Calculated properties

DFT (PBEsol) predicts that a nanosheet of WS2 (+1% in-plane biaxial strain) has a strain energy E_s of 3.380 meV atom⁻¹ and a mean in-plane stress (σ_xx + σ_yy)/2 (negative in compression) of 1.857 N/m. DFT (PBEsol) gives orthorhombic Ba2ZrTiO6 (space group Pmm2) (under biaxial strain of -2% in the (001) plane) a strain energy E_s of 12.39 meV atom⁻¹ and an average of the two in-plane principal stresses (tension taken as positive) of -6.820 GPa. PET-MAD-S 1.6 (machine-learned potential) gives Ti2NbVSi8 (space group C222) (+4.5% shear strain between [010] and [100]) a strain energy E_s of 9.399 meV atom⁻¹ and a tangential stress of 4.994 GPa. CHGNet 0.3.0 (machine-learned potential) predicts that Zr3TaAl2C2 (space group P3m1) (-0.75% uniaxial strain along [0001]) has a strain energy E_s of 0.289 meV atom⁻¹ and a tension-positive uniaxial stress of -0.787 GPa. SevenNet-l3i5 (machine-learned potential) gives LiNa2CuSe2 (space group P-6m2) (+1% biaxial strain in the (0001) plane, other dimensions held) a strain energy E_s of 1.640 meV atom⁻¹ and an average of the two in-plane principal stresses (tension taken as positive) of 1.258 GPa. SevenNet-l3i5 (machine-learned potential) predicts that rhombohedral GaAl2B2N5 (space group R3m) (ε_[0001] = -2.4%, uniaxial) has a strain energy E_s of 8.670 meV atom⁻¹ and a tension-positive uniaxial stress of -12.92 GPa. GFN1-xTB (tight binding) gives rhombohedral Ga5P3As2 (space group R3m) (ε_[0001] = +1%, uniaxial) a strain energy E_s of 0.775 meV atom⁻¹ and a tension-positive uniaxial stress of 1.071 GPa. DFT (r2SCAN) gives hexagonal KSn2AsBr2 (space group P-6m2) (shear strain of +3.6% between the [0001] and [11-20] directions) a strain energy E_s of 2.133 meV atom⁻¹ and a tangential stress of 0.614 GPa. DFT (PBE) gives tetragonal In3GaP4 (space group P-4m2) (under biaxial strain of -0.8% in the (001) plane) a strain energy E_s of 0.972 meV atom⁻¹ and an average of the two in-plane principal stresses (tension taken as positive) of -0.763 GPa. SevenNet-l3i5 (machine-learned potential) gives orthorhombic WMoO6 (space group Pmm2) (ε_[001] = +0.75%, uniaxial) a strain energy E_s of 0.342 meV atom⁻¹ and a tension-positive uniaxial stress of 0.966 GPa. r2SCAN+D3(BJ) predicts that triclinic Ta2W2Se7Te (space group P1) (ε_[001] = +2.4%, uniaxial) has a strain energy E_s of 3.937 meV atom⁻¹ and a tension-positive uniaxial stress of 2.988 GPa. DFT (PBEsol) gives hexagonal Li3N (space group P6/mmm) (uniaxially strained by +1% along [0001], zero transverse strain) a strain energy E_s of 0.300 meV atom⁻¹ and a tension-positive uniaxial stress of 1.418 GPa.